* Ni<sub>5</sub>Sb<sub>4</sub>Se (space group P6<sub>3</sub>/mmc, hexagonal): r2SCAN modulus of rigidity (G) 31 GPa, Young's modulus 87 GPa
* ordered Hf<sub>0.5</sub>Zr<sub>0.5</sub>Cl<sub>4</sub> (space group Cc, monoclinic): r2SCAN+rVV10 modulus of rigidity (G) 11 GPa, Young's modulus 27 GPa
* NiRh<sub>3</sub>Si<sub>8</sub> (space group Pm-3m, cubic): r2SCAN modulus of rigidity (G) 49 GPa, Young's modulus 133 GPa
* PrNi2 (space group Fd-3m): r2SCAN modulus of rigidity (G) 38 GPa, Young's modulus 102 GPa
* VNiGa (space group F-43m, cubic): r2SCAN modulus of rigidity (G) 80 GPa, Young's modulus 208 GPa
* 3C-silicon carbide: r2SCAN+rVV10 modulus of rigidity (G) 203 GPa, Young's modulus 470 GPa; vs experiment: shear modulus = 168 GPa (β, ZnS type), Young's modulus = 490 GPa (whiskers, mostly beta)
* DySi3O (space group P21/m): r2SCAN+rVV10 modulus of rigidity (G) 35 GPa, Young's modulus 93 GPa
* Ag<sub>3</sub>Al<sub>5</sub>Se<sub>9</sub> (space group P2<sub>1</sub>/c, monoclinic): r2SCAN+rVV10 modulus of rigidity (G) 18 GPa, Young's modulus 47 GPa
* Cs4FeRuO6 (space group P2/c): r2SCAN+U modulus of rigidity (G) 19 GPa, Young's modulus 50 GPa
* YZrFe<sub>4</sub> (space group F-43m, cubic): r2SCAN modulus of rigidity (G) 70 GPa, Young's modulus 174 GPa
* ScW<sub>2</sub>C<sub>3</sub> (space group R-3m, rhombohedral): r2SCAN modulus of rigidity (G) 129 GPa, Young's modulus 339 GPa
* CdZn3Se4 (space group I-42m): r2SCAN+rVV10 modulus of rigidity (G) 25 GPa, Young's modulus 66 GPa
* Dy<sub>3</sub>BiO<sub>3</sub> (space group P-1, triclinic): r2SCAN modulus of rigidity (G) 35 GPa, Young's modulus 90 GPa
* Hf<sub>3</sub>Si (space group Pm-3n, cubic): r2SCAN modulus of rigidity (G) 59 GPa, Young's modulus 151 GPa
* K<sub>2</sub>SnSi<sub>3</sub>O<sub>9</sub>·H<sub>2</sub>O (space group P2<sub>1</sub>/c, monoclinic): r2SCAN modulus of rigidity (G) 40 GPa, Young's modulus 94 GPa
* Sc<sub>2</sub>SeS<sub>2</sub> (space group Immm, orthorhombic): r2SCAN+rVV10 modulus of rigidity (G) 39 GPa, Young's modulus 97 GPa
* LiTaW<sub>3</sub>Si<sub>8</sub>N<sub>16</sub> (space group R3m, rhombohedral): r2SCAN modulus of rigidity (G) 67 GPa, Young's modulus 169 GPa
* YWN3 (space group Pnma): r2SCAN modulus of rigidity (G) 63 GPa, Young's modulus 165 GPa
* CeMo2O8 (space group P-3m1): r2SCAN+rVV10 modulus of rigidity (G) 22 GPa, Young's modulus 57 GPa
* LiCoSiO<sub>4</sub> (space group C2, monoclinic): r2SCAN+U modulus of rigidity (G) 26 GPa, Young's modulus 70 GPa
* LiLaMg2 (space group Cmcm): r2SCAN modulus of rigidity (G) 17 GPa, Young's modulus 44 GPa
* PbSbTe (space group P3m1, trigonal): r2SCAN+rVV10 modulus of rigidity (G) 22 GPa, Young's modulus 54 GPa
* Rb<sub>2</sub>Al<sub>4</sub>SnTe<sub>8</sub> (space group C2, monoclinic): r2SCAN modulus of rigidity (G) 12 GPa, Young's modulus 29 GPa
* Cu3ScGa2O6 (space group P63/mcm): r2SCAN+U modulus of rigidity (G) 55 GPa, Young's modulus 148 GPa
* Sc<sub>5</sub>Zr<sub>4</sub>TiCo<sub>5</sub>Ni<sub>5</sub>As<sub>10</sub> (space group R3m, rhombohedral): r2SCAN modulus of rigidity (G) 83 GPa, Young's modulus 209 GPa
* NaIn<sub>5</sub>Te<sub>6</sub> (space group P-3m1, trigonal): r2SCAN+rVV10 modulus of rigidity (G) 19 GPa, Young's modulus 51 GPa
* Na<sub>3</sub>W<sub>2</sub>O<sub>7</sub> (space group Cmc2<sub>1</sub>, orthorhombic): r2SCAN+rVV10 modulus of rigidity (G) 60 GPa, Young's modulus 153 GPa
* Mg<sub>5</sub>Ga<sub>6</sub>O<sub>14</sub> (space group C2/m, monoclinic): r2SCAN modulus of rigidity (G) 94 GPa, Young's modulus 238 GPa
* Sr<sub>2</sub>La<sub>2</sub>CdZnTl<sub>2</sub> (space group P-4m2, tetragonal): r2SCAN modulus of rigidity (G) 23 GPa, Young's modulus 59 GPa
* Cs<sub>3</sub>YBi<sub>2</sub> (space group Ibam, orthorhombic): r2SCAN modulus of rigidity (G) 5 GPa, Young's modulus 14 GPa
* MnTe<sub>2</sub>O<sub>5</sub> (space group P4<sub>2</sub>/nbc, tetragonal): r2SCAN+U modulus of rigidity (G) 28 GPa, Young's modulus 72 GPa
* La<sub>4</sub>O<sub>5</sub>Te (space group I-4m2, tetragonal): r2SCAN modulus of rigidity (G) 39 GPa, Young's modulus 102 GPa